Ga₂Al₄P₂SbAs₃ (space group P1, No. 1) / DFT-HSE06 / calculated bandgap energy: 1.86 eV
LaYO₃(112̄0) (space group P3m1, No. 156), 3.8 Å slab / DFT-PBE / ionization energy: 4.38 eV
In3P2As (space group I4/mmm), (100) surface, 5.9 Å film / DFT-r2SCAN / surface energy σ: 0.79 J m-2
W₃Mo₂ (space group Fmmm, No. 69) / vdW-DF2 / electronic density of states near the Fermi level (within about 0.2 eV): 0.554 states/eV per atom
Ge(311), d_slab = 7.0 Å, hydrogen termination / DFT-PBE / calculated bandgap energy: 1.40 eV
Zr₂Se₃S₃ (space group Pm, No. 6), freestanding sheet, 2 ML / PBE+D3(BJ) (remark: doubtful) / electron affinity: 4.92 eV
TiSnS2Te2 (space group P3m1), neutral Ti vacancy, 24-atom cell / PBE+D3(BJ) / electronic density of states near the Fermi level (within about 0.4 eV): 0.471 states/eV per atom
TaZrCN (space group P4/mmm) / PET-MAD-S 1.6 (machine-learned potential) / volume per atom: 11.7 Å³/atom
CdHfAs2O8 (space group I-4m2), Si substituting for As (site 1 of 2), 1 in 6 / DFT-PBEsol / unit-cell edge length a: 6.871 Å / c-axis length: 6.167 Å / doped-site bond distance d_avg, averaged over the 4 nearest neighbours: 1.651 Å / change in cell volume per atom: -1.176 %
MgAgAs-type ScAuSn(110), 9.2 Å slab / DFT (LDA) (remark: doubtful: it includes the strain energy of another functional's geometry) / surface energy σ: 1.67 J m-2
diamond cubic Si (space group Fd-3m), neutral Si vacancy, 32-atom cell, from the pure elements / SCC-DFTB (tight binding) (remark: doubtful) / energy of formation: 4.49 eV; vs experiment: Si (Fd-3m): vacancy formation energy = 4 eV (single crystal, approximate value, deduced from VH4 complex concentration, quenching of hydrogen-doped samples)
In₅P₄As(100) (space group I4̄m2, No. 119), 6.4 Å slab / revPBE+D3(BJ) / ionization energy: 5.04 eV
NaBiO₂(001) (space group C2/c, No. 15), 9.6 Å slab / revPBE / ionization energy: 4.23 eV
In₂GaAl₂As₅ (space group Cm, No. 8) / DFT-PBEsol / unit-cell edge length a: 13.69 Å / lattice parameter b: 4.130 Å / c-axis length: 10.10 Å / volumetric mass density: 4.865 g/cm3 / average distance from each atom to its closest neighbor: 2.489 Å / lattice angle β of the conventional cell: 119.5 degrees
wurtzite AlAs, neutral hydrogen in an interstitial position, supercell of 36 atoms / DFT-HSE06 / calculated max. energy gap near E_F: 2.059 eV / calculated gap between the highest occupied and lowest unoccupied levels: 0.130 eV / total spin magnetic moment of the cell: 1 μ_B / largest on-site spin moment: 0.072 μ_B; vs experiment: undoped AlAs (F-43m): band gap = 2.2 eV (298 K)
K₂PtSi₂(112̄0) (space group P3̄m1, No. 164), 5.7 Å slab / revPBE / ionization energy: 2.84 eV
SrCaZn4P4 (space group C2/m), (010) surface, 4.0 Å film / DFT-PBEsol / surface energy σ: 0.77 J m-2
Zn₃STe₂ (space group P3m1, No. 156), bismuth dopant on a tellurium site (site 2 of 2), 12.5% Bi-doped / DFT-PBEsol (remark: doubtful: the moment doesn't fit the electron count, so bands are partly filled on this k-mesh) / total spin magnetic moment of the cell: 0.556 μ_B / largest on-site spin moment: 0.103 μ_B
TaNbAsP (space group Imm2), (100) surface, 6.7 Å film / DFT-PBE (remark: doubtful: it includes the strain energy of another functional's geometry) / surface energy σ: 2.34 J m-2
Hf₃TiC₄ (space group Pm3̄m, No. 221), silicon dopant on a carbon site (next to 4 Hf and 2 Ti), substitution level 1/16 / DFT-r2SCAN / unit-cell edge length a: 4.618 Å / doped-site bond distance d_avg, averaged over the 6 nearest neighbours: 2.448 Å / change in cell volume per atom: 3.004 %
SnSiGe₂O₈ (space group C2, No. 5) / DFT-r2SCAN / formation enthalpy: -1.98 eV per atom
TaSnS3Se (space group Pm), sheet, 2 layers / DFT-PBE / workfunction: 5.42 eV
HfZrTiN₃ (space group P3m1, No. 156), neutral missing zirconium atom, pure-element reservoirs, 24-atom supercell / MS2 (remark: doubtful: it includes the strain energy of another functional's geometry) / energy of formation: 2.67 eV
lonsdaleite-type Sn(0001), d_slab = 18.9 Å, hydrogen termination / PBE+SOC / workfunction: 4.39 eV
hexagonal Pd2Ge (space group P-62m), (10-10) surface, 5.8 Å film / rev-vdW-DF2 / workfunction: 4.85 eV
Bi₃SbTe₆ (space group Cm, No. 8), freestanding sheet, 1 monolayer / rVV10 / orientationally averaged effective hole mass (harmonic average): 0.467 mₑ
PVO₄(100) (space group I4̄, No. 82), 7.9 Å slab / DFT-PBE / electron affinity: 6.32 eV
RhCu₃Al₈ (space group C2, No. 5), neutral missing aluminum atom (site 4 of 4), supercell of 36 atoms / WC / electronic density of states near the Fermi level (within about 0.4 eV): 0.377 states/eV per atom
HfSeTe (space group P3m1, No. 156), freestanding sheet, 2 ML / MS2 / electronic density of states near the Fermi level (within about 0.2 eV): 0.204 states/eV per atom
Ru₂Pt (space group R32, No. 155) / DFT-r2SCAN / unit-cell edge length a: 4.737 Å / c-axis length: 13.08 Å
Ti5Al (space group P-62m) / DFT-PBE / ρλ product along [001]: 15.28 10⁻¹⁶ Ω m²
rocksalt ScN(001), 4.5 Å slab / DFT-PBE / electron affinity: 2.85 eV